Calculated properties

Compound; Case; Method; Remark; ΔE_a,app (covered − clean), with gas-phase reference states [eV]
reaction Ru(acac)2(CO)2* → Ru(CH3C(O)CC(CH3)O)(acac)(CO)2* + H* on Al-terminated RuAl(100) precovered with 1.9 acac per nm²; 1.61 nm² cell, acac: acetylacetonate; RPBE//rev-vdW-DF2; -; 1.10
SiCl4* dissociating into SiCl3* and Cl* on Ru/Si-terminated RuSi (CsCl type) (110) precovered with 3.1 PF3 per square nanometre; 0.97 nm² cell; RPBE//rev-vdW-DF2; "DFT didn't follow the whole path; the clean surface's value is doubtful"; 0.87
dissociation of adsorbed Al(CH3)2Cl into adsorbed Al(CH3)Cl and CH3 on the Al/Ni-terminated NiAl(110) surface bearing 8.5 CO per nm²; 0.94 nm² cell; RPBE//rev-vdW-DF2; "the barrier may be too high, as the path starts above the reactants' lowest state; it binds differently on the clean surface"; 1.85
Langmuir–Hinshelwood step Mo(CH2CHCH2)4* + O* → Mo(CH2CHCH2)3(CH2CHCH)* + OH* on the (110) surface of Mo precovered with 9.1 O per nm²; 1.75 nm² cell; RPBE//rev-vdW-DF2; "it binds differently on the clean surface; the clean surface's cell may differ in width"; 1.78
surface step SiH3N(CH3)2* → N(CH3)2* + SiH3* on CoSi(100), cobalt/silicon-terminated, precovered by 0.6 iPr-dad per nm²; 1.56 nm² cell, iPr-dad: 1,4-diisopropyl-1,4-diazabutadiene; rev-vdW-DF2; "this method missed its lab check on clean surfaces' barriers; only an estimate, as no saddle converged; the clean surface's cell may differ in width"; 0.16
surface reaction HCHO* → CH2* + O* over Rh(111) at a Me-amd coverage of 2.5 per nm²; 1.57 nm² cell, Me-amd: N,N'-dimethylacetamidinate; rev-vdW-DF2; "this method missed its lab check on clean surfaces' barriers; the clean surface's cell may differ in width"; -0.02
H elimination from adsorbed Ir(hfac)(CO)2, Ir(hfac)(CO)2* → Ir(CF3C(O)CC(CF3)O)(CO)2* + H*, on Ir(211) at an O precoverage of 7.7 nm⁻²; 1.82 nm² cell, hfac: hexafluoroacetylacetonate; rev-vdW-DF2; "this method missed its lab check on clean surfaces' barriers; the barrier may be far too high, as the path may not begin at the reactant's lowest pose; it binds differently on the clean surface"; 3.97
dissociation of adsorbed SiH3N(CH3)2 into SiH2N(CH3)2* and H* on Si-terminated CoSi2(111) bearing 3.6 N(CH3)2 per nm²; 1.12 nm² cell; RPBE//rev-vdW-DF2; "it binds differently on the clean surface; the clean surface's value is doubtful"; 0.99
formation of CH3* and OH* from CH3OH* on ruthenium (0001) precovered with C2H5 at an areal density of 5.9 × 10¹⁴ cm⁻²; 1.02 nm² cell; r2SCAN+rVV10//rev-vdW-DF2; "the same calculation in rev-vdW-DF2 missed its lab check on clean surfaces' barriers; the program warned about an electronic state; a lower path, on which other bonds change too, may exist; it binds differently on the clean surface"; 0.92
reaction H2* → 2 H* on Al-terminated Al3Ti(110) precovered with 21.4 H per nm²; 1.4 nm² cell; r2SCAN+rVV10//rev-vdW-DF2; "the same calculation in rev-vdW-DF2 missed its lab check on clean surfaces' barriers; the barrier may be too high, as the path starts above the reactants' lowest state; the layer rearranges into a higher form than its reference, and a lower one may exist; DFT didn't follow the whole path; the clean surface's value is doubtful; it binds differently on the clean surface"; 0.97
the reaction Rh(CH2CHCH2)(CO)2* → Rh(CH2CHCH2)(CO)* + CO* on Si-terminated MnP-type RhSi(011) (axes b < a < c) precovered with 7.6 CH3 per nm²; 1.58 nm² cell; rev-vdW-DF2; "this method missed its lab check on clean surfaces' barriers; the barrier may be far too high, as the path may not begin at the reactant's lowest pose; the layer rearranges into a higher form than its reference, and a lower one may exist; the search may have missed a lower arrangement of the layer; the clean surface's value is doubtful"; 2.35
the reaction Ti(N(CH3)2)2Cl2* → Ti(N(CH3)2)Cl2* + N(CH3)2* on Si-terminated C54-TiSi2(111) precovered with 8.8 Cl per nm²; 1.36 nm² cell; RPBE//rev-vdW-DF2; "the surface itself rearranges; counts from the reactant's rearranged layer; the top may be too high, as its layer is in a higher form than the reactant's; the search may have missed a lower arrangement of the layer; may include a further rebuilding of the surface; DFT didn't follow the whole path; it binds differently on the clean surface"; 6.48
reaction Al(CH3)2Cl* → Al(CH3)Cl* + CH3* on Al-terminated γ-TiAl(110) precovered with 7.3 Br per nm²; 1.37 nm² cell; rev-vdW-DF2; "this method missed its lab check on clean surfaces' barriers; the layer has a lower arrangement that the search missed; the barrier may be too high, as the path starts above the reactants' lowest state; the surface itself rearranges; may include a further rebuilding of the surface; it binds differently on the clean surface"; 0.88
reaction SiH2Cl2* → SiH2Cl* + Cl* on Si-terminated IrSi(011) (axes b < a < c) precovered with 8.9 Cl per nm²; 1.57 nm² cell; r2SCAN+rVV10//rev-vdW-DF2; "the same calculation in rev-vdW-DF2 missed its lab check on clean surfaces' barriers; the layer rearranges into a higher form than its reference, and a lower one may exist; the clean surface's value is doubtful"; 0.86
the reaction Cu(P(CH3)3)(Cp)* → Cu(P(CH3)3)* + (Cp)* on Al-terminated θ-CuAl2(001) precovered with 6.0 C2H5 per nm²; 1.83 nm² cell; r2SCAN+rVV10//rev-vdW-DF2; "the same calculation in rev-vdW-DF2 missed its lab check on clean surfaces' barriers; the saddle has no imaginary mode on a rigid slab; the surface itself rearranges; the layer rearranges into a higher form than its reference, and a lower one may exist; the search may have missed a lower arrangement of the layer; getting through the layer probably has a higher barrier; it binds differently on the clean surface"; 2.78
SiI2(ads) → SiI(ads) + I(ads) on NbSi2(10-12) (Si termination, Si precoverage 15.6 nm⁻²); 1.53 nm² cell; optB88-vdW//rev-vdW-DF2; "the same calculation in rev-vdW-DF2 missed its lab check on clean surfaces' barriers; the layer has a lower arrangement that the search missed; the surface itself rearranges; the layer is metastable; the clean surface's value is doubtful"; -0.58
reaction NiCp(NO)* → Ni(Cp)* + NO* on Si-terminated NiSi2(111) precovered with 7.8 Cl per nm²; 1.15 nm² cell; RPBE//rev-vdW-DF2; "the surface itself rearranges; the layer rearranges into a higher form than its reference, and a lower one may exist; only an estimate, as no saddle converged; it binds differently on the clean surface"; 2.78
reaction NiCp2* → Ni(cyclo[CCHCHCHCH])(Cp)* + H* on Ni/Si-terminated NiSi(111) precovered with 7.8 Ni per nm²; 1.54 nm² cell; rev-vdW-DF2; "this method missed its lab check on clean surfaces' barriers; the barrier may be far too high, as the path may not begin at the reactant's lowest pose; it binds differently on the clean surface"; -1.08
dissociation of adsorbed SiH3Cl into adsorbed SiH2Cl and H on the Br-covered, Si-terminated Mo3Si(110) surface (7.4 Br nm⁻²); 1.35 nm² cell; optB88-vdW//rev-vdW-DF2; "the same calculation in rev-vdW-DF2 missed its lab check on clean surfaces' barriers; the layer rearranges into a higher form than its reference, and a lower one may exist; it binds differently on the clean surface"; 1.99
reaction SiHCl3* → SiHCl2* + Cl* on Si-terminated PtSi(011) (axes b < a < c) precovered with 3.8 PF3 per nm²; 1.58 nm² cell; RPBE//rev-vdW-DF2; "the layer has a lower arrangement that the search missed; the barrier may be too high, as the path starts above the reactants' lowest state; the layer rearranges into a higher form than its reference, and a lower one may exist; the saddle is mainly another motion than the bond's breaking; the clean surface's value is doubtful"; 0.89
dissociation of adsorbed AlCl3 into AlCl2* and Cl* on Al-terminated Al3Ta(110) bearing 8.6 CH3O per nm²; 1.4 nm² cell; r2SCAN+rVV10//rev-vdW-DF2; "the same calculation in rev-vdW-DF2 missed its lab check on clean surfaces' barriers; the saddle has no imaginary mode on a rigid slab; the surface itself rearranges; counts from the reactant's rearranged layer; the top may be too high, as its layer is in a higher form than the reactant's; it binds differently on the clean surface"; 2.58